DFT results

P at the Nb position in trigonal lithium metaniobate was studied in DD-RSH-CAM (remark: this charge state isn't settled), where its nearest-neighbour P–O distance, charge state -2 equals 1.61 angstrom and its displacement of P from the lattice site in charge state -2 equals 0.46 angstrom.
A Ga atom (bonded to 4 O; 3.54 Å from the defect) at an O vacancy (charge +2; the missing O was bonded to 2 In and 1 Ga; nearest metals Ga at 1.9 Å, In at 2.4 Å, In at 2.6 Å, Ga at 3.5 Å and Ga at 3.5 Å) in InGaZnO4 quenched into the amorphous state at 270 K ps⁻¹ was studied in DFT-r2SCAN (remark: such values missed their lab check; a learned potential made the glass), where its ⁷¹Ga quadrupole coupling C_Q (eQV_zz/h) equals 12.6 MHz and its EFG asymmetry parameter η equals 0.87.
Within ωB97X-D3(BJ), gaseous Ni(CO)(N2)⁺ (doublet, cation of: carbonyl(dinitrogen)nickel) is found to have a q_Hirshfeld(Ni) of 0.48 e, a Hirshfeld partial charge on the carbonyl (CO) ligand of 0.27 e, a Hirshfeld charge on the dinitrogen ligand of 0.25 e, a spin population (Hirshfeld) of the nickel atom of 0.98, a carbonyl ligand Hirshfeld spin population of 0.01 and a Hirshfeld spin population on the dinitrogen ligand of 0.01.
Within transition-state theory on r²SCAN+rVV10, tetrakis(dimethylamido)hafnium adsorbed on a full inhibitor layer of acetic acid (bound by AcOH → C2H3O2* + H*; 3.2 per nm²), less one molecule per cell, on clean C54-TiSi2(001) (1.57 nm² supercell) (remark: not checked against measurements; the slab has a lower form; with estimated vibrations) is found to have an Arrhenius Ea for molecular desorption at 250 °C of 1.62 eV, a log10(A_des / s⁻¹) for molecular desorption at 250 °C of 24.1, a log10 of the first-order rate constant for molecular desorption in s⁻¹ at 150 °C of 4.8, a log10 of the first-order rate constant for molecular desorption in s⁻¹ at 250 °C of 8.5 and a log10 of the first-order rate constant for molecular desorption in s⁻¹ at 350 °C of 11.0.
The etch step (*O)2SiF2 + MeOH(g) → (*O)SiF2(OCH3) + *OH (MeOH breaking the Si-O back bond) on α-quartz SiO2(0001) surface with 9.7 geminal OH groups per nm² (1.44 nm² surface cell) was studied in rev-vdW-DF2//r²SCAN+rVV10 (remark: not checked against measurements), where its energy change on adsorption of the intact reactant (negative if bound) equals -0.78 eV and its ΔE (separated reactants → product) equals -0.24 eV.
Re on Mo's site beside a vacancy of S in free-standing monolayer 2H-MoS2 was studied in r²SCAN+rVV10 (remark: not checked against measurements), where its formation energy when neutral (from hcp Re, bcc Mo and α-S) equals 4.04 eV.
the product complex (PC) for the ligand exchange RhCl3(g) + AlH3(g) → RhHCl2(g) + AlH2Cl(g) (2S+1 = 1) was studied in ωB97X-D3(BJ), where its Rh–Cl distance (bond broken in the reaction) equals 3.91 angstrom, its Rh-Cl Mayer bond order (bond broken by the reaction) equals 0.02, its Al–H distance (bond broken in the reaction) equals 2.27 angstrom, its Al-H Mayer bond order (bond broken by the reaction) equals 0.09, its rhodium–hydrogen distance for the bond that the reaction forms equals 1.50 angstrom and its Mayer bond index of the Rh-H bond that the reaction creates equals 0.88.
Within r²SCAN+rVV10, bismuth-doped tetragonal ZrO2 (space group P42/nmc) with Bi on 18.8% of its cation sites and compensating vacancies on 4.69% of its O sites (cell and ions relaxed to zero stress, single Zr26Bi6O61 SQS cell) is found to have an ECN of Bi of 5.8, an average bond distance of Bi to its bonded neighbors of 2.299 angstrom, an ECN of Zr of 6.6, an average bond distance of Zr to its bonded neighbors of 2.154 angstrom, an ECN of O of 3.3 and an average bond distance of O to its bonded neighbors of 2.170 angstrom.
Within BEEF-vdW on rescaled rev-vdW-DF2 geometries, Mo in place of one Si atom 0.6 Å below the Si-terminated hexagonal MoSi2(10-11) surface (remark: the same calculation in rev-vdW-DF2 missed its lab check on pure metals) is found to have an E_f(Mo_Si) with respect to solid Mo and Si of 1.54 eV and a ΔE_seg (this site minus the equivalent site at 4.5 Å depth) of -0.75 eV.
Within B2GP-PLYP-D3(BJ)//ωB97X-D3(BJ), the gas-phase dissociative electron attachment e⁻ + Zn(CH2SiMe3)Cl → ZnCl⁻ + CH2SiMe3 (remark: not checked against measurements) is found to have a 0 K thermochemical threshold energy of 1.12 eV.
Within RPBE on rescaled rev-vdW-DF2 geometries, a substitutional Ge impurity at a lattice site 2.1 Å beneath the (110) surface of Mo (remark: the same calculation in rev-vdW-DF2 missed its lab check on pure metals; run without spin, though it may be magnetic) is found to have an E_f(Ge_Mo) with respect to solid Ge and Mo of 0.29 eV and a ΔE_seg (this site minus the equivalent site at 4.4 Å depth) of 0.17 eV.
Within rev-vdW-DF2, the reaction BCl3* → BCl2* + Cl* on Rh(111) (remark: this method missed its lab check) is found to have an intrinsic activation energy of the surface step, from the adsorbed reactant of 0.06 eV and a transition-state energy relative to the gas-phase reactant of -1.34 eV.